MACE-MPA-0 (machine-learned potential) run on As2Sn2O7 in Fd-3m finished: shear modulus (Hill average) = 72.86 GPa, Young's modulus (Hill average) = 188.6 GPa, elastic constant C11 = 293.5 GPa, elastic constant C12 = 82.40 GPa, elastic constant C44 = 56.63 GPa, Poisson's ratio (Hill average) = 0.294
DFT-r2SCAN run on rock-salt TiC in Fm-3m finished: formation energy = -1.03 eV/atom; vs lab value: formation enthalpy -183.8 kJ/mol (NaCl type)
DFT-PBEsol run on Co₃InPbS₂ in #166, (0001) biaxial strain, ε = -3% finished: volume = 14.9 Å³/atom
DFT-PBE run on LaF3 in Pnma, -0.5% uniaxial strain along [100] finished: lattice constant a = 6.963 Å, lattice constant b = 7.380 Å, lattice constant c = 4.577 Å, density = 5.533 g/cm³, mean distance to the nearest neighbour = 2.467 Å, shortest distance from La to its first shell of neighbours = 2.466 Å; vs lab value: unstrained LaF3 (P-3c1): density 5.99 g/cm³
GFN1-xTB (tight binding) run on ordered W₀.₅Mo₀.₅S₀.₅Se₁.₅ in #156, -1% [11-20] uniaxial strain finished: theoretical band gap = 0.93 eV
DFT (LDA) run on ordered Sn₀.₇₅Ge₀.₂₅Se₂ in #10 (remark: doubtful: it includes the strain energy of another functional's geometry) finished: energy relative to the P-3m1 order = 1.063 meV/atom
DFT (LDA) run on cadmium tin nitride (CdSnN₂) in #160 finished: lowest optical phonon at the zone centre (negative if imaginary) = 67.75 cm⁻¹
DFT-PBE run on HfTaNbN₃ in #8 finished: density of states within about 0.4 eV of the Fermi level = 0.321 states/eV per atom